Computed values

formula  space group  case  theory  remark  result
MoVF6  R-3, no. 148  neutral vacancy on the Mo sublattice (v_Mo), 32-atom cell, from the pure elements  DFT (r2SCAN)  doubtful: two programs disagree under PBEsol  energy of formation 3.14 eV
Zn2Be2MgS5  R3m, no. 160  -  N12-SX  -  electron effective mass 0.44 m₀